Calculations on the trigonal InSnRbCl6 (11-20) surface in P312 (7.0 Å slab) with PET-OMAD-S (machine-learned potential) yield a surface formation energy of 0.07 J m⁻².
With r2SCAN, we obtain for the rhombohedral Gd2CCl (11-20) surface in R-3m (7.3 Å slab) a surface formation energy of 1.12 J m⁻².
With PET-OMat-S (machine-learned potential), we obtain for the rhombohedral Cu2Ni3 (10-11) surface in R-3m (4.3 Å slab) a surface formation energy of 2.07 J m⁻².
With r2SCAN+SOC, we obtain for the hexagonal Al3AuLa3Si2 (10-10) surface in P-62m (6.2 Å slab) (remark: doubtful: it includes the strain energy of another functional's geometry) a surface formation energy of 0.94 J m⁻².
With r2SCAN, we obtain for the tetragonal CdPb2SSe2 (100) surface in I4mm (8.4 Å slab) a surface formation energy of 0.24 J m⁻².
Calculations on the tetragonal ReLa2O5 (100) surface in I4/m (8.9 Å slab) with optPBE-vdW (remark: doubtful: it includes the strain energy of another functional's geometry) yield a surface formation energy of 1.34 J m⁻².
Calculations on the monoclinic Zn3Mg3S5Se (010) surface in Cm (17.7 Å slab) with MS2 (remark: doubtful: it includes the strain energy of another functional's geometry) yield a surface formation energy of 0.58 J m⁻².
With BEEF-vdW, we obtain for the (010) surface of UAg2Tl2Se4 in C2/m (6.3 Å film) (remark: doubtful: it includes the strain energy of another functional's geometry) a surface formation energy of 0.53 J m⁻².
Calculations on the tetragonal Co2ScBSi (100) surface in I4mm (3.6 Å slab) with PET-OMat-S (machine-learned potential) yield a surface formation energy of 2.28 J m⁻².
Calculations on the scheelite cerium niobate (001) surface (5.6 Å slab) with r2SCAN (remark: doubtful: it includes the strain energy of another functional's geometry) yield a surface formation energy of 0.65 J m⁻².
Calculations on the tetragonal NiNbSi (100) surface in P4/nmm (7.1 Å slab) with r2SCAN yield a surface formation energy of 2.87 J m⁻².
With r2SCAN, we obtain for the rhombohedral Al4Co3 (10-11) surface in R-3m (6.8 Å slab) a surface formation energy of 2.09 J m⁻².
With r2SCAN, we obtain for the tetragonal GaAg3Sr (100) surface in I4mm (7.0 Å slab) a surface formation energy of 0.81 J m⁻².
Calculations on the tetragonal CuCs2BrCl6 (100) surface in I4/mmm (7.5 Å slab) with PBEsol yield a surface formation energy of 0.11 J m⁻².
Calculations on the tetragonal Sn3AsTe2 (110) surface in I4/mmm (12.1 Å slab) with HSE06 (remark: doubtful: it includes the strain energy of another functional's geometry) yield a surface formation energy of 0.15 J m⁻².
Calculations on the hexagonal zirconium monoxide (10-11) surface (10.4 Å slab) with LDA (remark: doubtful: it includes the strain energy of another functional's geometry) yield a surface formation energy of 1.94 J m⁻².